rhombohedral Lu2ScCr6N9 in R-3, #148; DFT-HSE06; net magnetic moment μ: 0.00 μB/atom
rhombohedral CaAs2Se4 in R-3m, #166; DFT-r2SCAN; formation energy per atom: -0.64 eV atom⁻¹
trigonal Be4As2S in P3m1, #156; r2SCAN+rVV10; shear modulus of elasticity: 66 GPa; E-modulus: 158 GPa
orthorhombic Na2Li4Co2O5 in Pmn21, #31; r2SCAN+U; bulk modulus B: 71 GPa
rhombohedral YZnAsO in R-3m, #166; r2SCAN+rVV10; crystal density: 5.92 g/cm^3; cohesive energy of the solid: 5.04 eV atom⁻¹
high-temperature germanium diselenide, no spin; r2SCAN+rVV10; crystal density: 4.34 g/cm^3; cohesive energy of the solid: 3.45 eV atom⁻¹; vs measured: GeSe2 (layered, α-GeS2 type, P21/c): density 4.39 g/cm³; GeSe2 (phase not stated): cohesive energy 3.14 eV per atom (heats of formation)
monoclinic Ga7C in C2/m, #12; PET-MAD, harmonic, on a structure that the potential relaxed and DFT didn't; lowest Γ-point optical phonon frequency from a machine-learned potential (negative if imaginary): -30 cm-1; highest Γ-point phonon frequency without LO-TO splitting (machine-learning potential): 1478 cm-1; lowest vibrational wavenumber among modes that double the unit cell (machine-learned force field, negative when imaginary): -30 cm-1; MLIP minimum phonon frequency ω_min (negative if imaginary, otherwise 0): -30 cm-1; maximum phonon frequency (machine-learning potential): 1526 cm-1
tetragonal AgBI4 in I-4, #82, (112) slab; DFT-r2SCAN; surface energy per unit area: 0.10 J/m^2
orthorhombic Ni4Nb2O9 in Pbcn, #60; r2SCAN+U; max. atomic moment: 1.67 μB; μ_0M_s: 0.00 T; E(lowest non-FM order) − E(FM): -15 meV per magnetic atom
orthorhombic KFeO2 (potassium ferrite) in P212121, #19; derived from the RPA on the spins' coupling (on r2SCAN+U's orbitals); RPA stabilisation of the most favourable antiparallel state with respect to the ferromagnet: 311 meV per magnetic atom
orthorhombic Bi2CrS4 in Pnma, #62; r2SCAN+rVV10; crystal density: 6.24 g/cm^3; energy relative to competing phases: 56 meV per atom; cohesive energy of the solid: 3.62 eV atom⁻¹; DOS at EF: 0.09 per eV per atom
NiO in P63/mmc; DFT-r2SCAN; formation energy per atom: -1.14 eV atom⁻¹; vs measured: NiO (cubic, Fm-3m): formation enthalpy -240 kJ/mol (298 K)
tetragonal Hf2FeRh2Sn2 in P-4m2, #115; DFT (LDA); shear modulus of elasticity: 66 GPa; E-modulus: 176 GPa
monoclinic ScBe4C2N in P21/m, #11, (10-1) slab; DFT-r2SCAN; E_vac − E_VBM: 3.57 eV
orthorhombic Ca2PbSnTeSe3 in Pmmm, #47; r2SCAN with spin-orbit coupling; E_inv (r2SCAN, negative for inverted bands): -0.58 eV
monoclinic SrSnNbN3 in P2/c, #13; DFT-r2SCAN; V/N: 16.6 Å³ per atom